alpha-NbO2 in I41/a, interstitial H
functional: DFT-HSE06
remark: this charge state isn't settled
closest hydrogen–oxygen distance, charge state +1: 0.97 Å